1. diamond-cubic germanium in Fd-3m, Bi_Ge–C_Ge, at the measured lattice, charge 0, spin 1/2, about C3v symmetry, nucleus: Ge with 4 Ge at 2.44 to 2.46 Å, 3.65 Å from the atom with the most spin, mean of 3 alike: r2SCAN on HSE06 geometries (remark: the isotropic part lacks core polarization) ⁷³Ge Fermi contact hyperfine interaction -8.61 MHz, b(⁷³Ge) (hyperfine tensor with A∥ = a + 2b) -0.53 MHz